Re6 cluster adsorbed on monolayer WS2, lowest form found, unreacted with the surface by DFT-PBEsol (remark: the same calculation in r2SCAN+rVV10 missed its lab check; rests on an intact structure that is metastable against reacting with the surface) => binding energy relative to separate adsorbed clusters of 4 and 2 atoms (positive if bound) 5.71 eV, binding energy relative to separate adsorbed clusters of 3 and 3 atoms (positive if bound) 6.12 eV